Compound	System	Theory	Remark	Result
the reaction Ru(hfac)2(CO)2* → Ru(hfac)(CO)2* + hfac* on Ru(0001) precovered with 5.0 H per nm²	1.59 nm² cell, hfac: hexafluoroacetylacetonate	harmonic transition-state theory on optB88-vdW//rev-vdW-DF2	the same calculation in rev-vdW-DF2 missed its lab check on clean surfaces' barriers; the search may have missed a lower arrangement of the layer; any barrier to entering the layer is left out; DFT didn't follow the whole path; may be too fast, as any rise to the separated fragments isn't counted	log10 of the reaction probability per collision from the gas (300 °C, if the layer doesn't block it) 0.0
IrH(CO)4* → Ir(CO)4* + H* on Ir(111) precovered with 5.8 NH/nm²	simulation cell of 1.03 nm² in the surface plane	harmonic transition-state theory on r2SCAN+rVV10//rev-vdW-DF2	the same calculation in rev-vdW-DF2 missed its lab check on clean surfaces' barriers; the layer rearranges into a higher form than its reference, and a lower one may exist; may be too fast, as any rise to the separated fragments isn't counted	log10 of the reaction probability per collision from the gas (300 °C, if the layer doesn't block it) 0.0
the reaction SiI2* → SiI* + I* on Si-terminated TaSi2(10-12) precovered with 15.7 Si per nm²	1.53 nm² cell	harmonic transition-state theory on rev-vdW-DF2	this method missed its lab check on clean surfaces' barriers; the barrier may be too high, as the path starts above the reactants' lowest state; counts from the reactant's rearranged layer; the top may be too high, as its layer is in a higher form than the reactant's; the layer is metastable	log10 of the reaction probability per collision from the gas (300 °C) 0.0
N2H4* dissociation to 2 NH2* on the Rh(111) surface covered with 3.0 PF3 per nm²	simulation cell of 1.01 nm² in the surface plane	harmonic transition-state theory on rev-vdW-DF2	this method missed its lab check on clean surfaces' barriers; any barrier to entering the layer is left out	log10 of the reaction probability per collision from the gas (300 °C, if the layer doesn't block it) 0.0
the reaction MoOCl3* → MoOCl2* + Cl* on Mo(110) precovered with 10.7 O per nm²	1.12 nm² cell	harmonic transition-state theory on RPBE//rev-vdW-DF2	the layer has a lower arrangement that the search missed; the layer rearranges into a higher form than its reference, and a lower one may exist; may be too fast, as any rise to the separated fragments isn't counted	log10 of the reaction probability per collision from the gas (300 °C, if the layer doesn't block it) -2.2
SiH2Cl2* → SiH2Cl* + Cl* on Si-terminated RhSi(011) (MnP type, b < a < c) with 10.1 F nm⁻² preadsorbed	simulation cell of 1.58 nm² in the surface plane	harmonic transition-state theory on r2SCAN+rVV10//rev-vdW-DF2	the same calculation in rev-vdW-DF2 missed its lab check on clean surfaces' barriers; the layer has a lower arrangement that the search missed; the surface itself rearranges; counts from the reactant's rearranged layer; the top may be too high, as its layer is in a higher form than the reactant's; may include a further rebuilding of the surface; any barrier to entering the layer is left out; only an estimate, as no saddle converged	log10 of the reaction probability per collision from the gas (300 °C, if the layer doesn't block it) -1.5
reaction Al(CH3)2Cl* → Al(CH3)Cl* + CH3* on Al-terminated γ-TiAl(110) precovered with 6.6 I per nm²	simulation cell of 1.37 nm² in the surface plane	harmonic transition-state theory on optB88-vdW//rev-vdW-DF2	the same calculation in rev-vdW-DF2 missed its lab check on clean surfaces' barriers; the saddle has no imaginary mode on a rigid slab; the surface itself rearranges; the layer rearranges into a higher form than its reference, and a lower one may exist; may include a further rebuilding of the surface; may be too fast, as any rise to the separated fragments isn't counted	log10 of the reaction probability per collision from the gas (300 °C, if the layer doesn't block it) -20.3
reaction SiH4* → SiH3* + H* on Si-terminated CoSi2(111) precovered with 2.7 Me-amd per nm²	1.49 nm² cell, Me-amd: N,N'-dimethylacetamidinate	harmonic transition-state theory on r2SCAN+rVV10//rev-vdW-DF2	the same calculation in rev-vdW-DF2 missed its lab check on clean surfaces' barriers; the layer has a lower arrangement that the search missed; counts from the reactant's rearranged layer	log10 of the reaction probability per collision from the gas (300 °C, if the layer doesn't block it) -3.1
Al(C2H5)3* → Al(C2H5)2* + C2H5* step on a mixed Al/Ni-terminated NiAl(110) slab carrying 1.2 co-adsorbed iPr-amd per nm²	1.64 nm² cell, iPr-amd: N,N'-diisopropylacetamidinate	harmonic transition-state theory on r2SCAN+rVV10//rev-vdW-DF2	the same calculation in rev-vdW-DF2 missed its lab check on clean surfaces' barriers; an earlier saddle may be higher; may be too fast, as any rise to the separated fragments isn't counted	log10 of the reaction probability per collision from the gas (300 °C, if the layer doesn't block it) -1.5
the reaction SiCl4* → SiCl3* + Cl* on Si-terminated tetragonal MoSi2(112) precovered with 8.1 CO per nm²	1.24 nm² cell	harmonic transition-state theory on RPBE//rev-vdW-DF2	the layer has a lower arrangement that the search missed; the surface itself rearranges; counts from the reactant's rearranged layer; the top may be too high, as its layer is in a higher form than the reactant's; may include a further rebuilding of the surface; may be too fast, as any rise to the separated fragments isn't counted	log10 of the reaction probability per collision from the gas (300 °C, if the layer doesn't block it) -19.9
reaction Cu(iPr-amd)* → Cu(CH3CH(CH3)NC(CH3)NC(CH3)CH3)* + H* on Cu(111)	iPr-amd: N,N'-diisopropylacetamidinate	harmonic transition-state theory on RPBE//rev-vdW-DF2	-	log10 of the reaction probability per collision from the gas (300 °C) -0.9
dissociation of adsorbed RhCl3 into adsorbed RhCl2 and Cl on Al/Rh-terminated RhAl(110) with 11.9 preadsorbed H atoms per nm²	simulation cell of 1.01 nm² in the surface plane	harmonic transition-state theory on RPBE//rev-vdW-DF2	any barrier to entering the layer is left out; may be too fast, as any rise to the separated fragments isn't counted	log10 of the reaction probability per collision from the gas (300 °C, if the layer doesn't block it) 0.0
CoH(PF3)4* dissociation to CoH(PF3)3* and PF3* on Co–Si-terminated CoSi(100) with an adlayer of 20.5 Co atoms nm⁻²	simulation cell of 1.56 nm² in the surface plane	harmonic transition-state theory on RPBE//rev-vdW-DF2	may include the slab's own magnetism; the path may rise further; only an estimate, as no saddle converged; may be too fast, as any rise to the separated fragments isn't counted; further bonds break past the saddle	log10 of the reaction probability per collision from the gas (300 °C) -16.3
the reaction SiCl4* → SiCl3* + Cl* on Si-terminated Mo3Si(110) precovered with 14.8 F per nm²	1.35 nm² cell	harmonic transition-state theory on r2SCAN+rVV10//rev-vdW-DF2	the same calculation in rev-vdW-DF2 missed its lab check on clean surfaces' barriers; the layer has a lower arrangement that the search missed; the barrier may be too high, as the path starts above the reactants' lowest state; the surface itself rearranges; the layer rearranges into a higher form than its reference, and a lower one may exist; may include a further rebuilding of the surface; no saddle was found on the path	log10 of the reaction probability per collision from the gas (300 °C, if the layer doesn't block it) -18.4
the reaction NbCl5* → NbCl4* + Cl* on Si-terminated NbSi2(10-12) precovered with 7.8 Cl per nm²	1.53 nm² cell	harmonic transition-state theory on optB88-vdW//rev-vdW-DF2	the same calculation in rev-vdW-DF2 missed its lab check on clean surfaces' barriers; the layer has a lower arrangement that the search missed; the saddle has no imaginary mode on a rigid slab; the surface itself rearranges; the layer rearranges into a higher form than its reference, and a lower one may exist; may be too fast, as any rise to the separated fragments isn't counted	log10 of the reaction probability per collision from the gas (300 °C, if the layer doesn't block it) -24.5
elementary step WCl5* → WCl4* + Cl* on the Si termination of tetragonal WSi2(112) at 18.5 nm⁻² W precoverage	simulation cell of 1.24 nm² in the surface plane	harmonic transition-state theory on RPBE//rev-vdW-DF2	the layer is metastable; the saddle is mainly another motion than the bond's breaking; may be too fast, as any rise to the separated fragments isn't counted; further bonds break past the saddle	log10 of the reaction probability per collision from the gas (300 °C) 0.0